DFT results

crystal	symmetry	case	theory	specific surface energy [J/m2]
Ag16GaAl15Se8S24	P1	(1-32) surface	r²SCAN	0.51
BaSm2Te4	Pnma	(001) surface	r2SCAN+rVV10	0.58